According to RPBE, the (100) surface of NaAlSi (space group P4/nmm) (16.4 Å film) has a N(E) within ~0.2 eV of E_F of 0.086 states/eV per atom.

At the LDA level, a thin (0001)-oriented layer of Co (with a thickness of about 12 Å) shows a N(E) within ~0.2 eV of E_F of 0.930 states/eV per atom, a degree of spin polarisation around E_F of -63.12 % and a largest single-site spin moment (m_max) of 1.712 μ_B.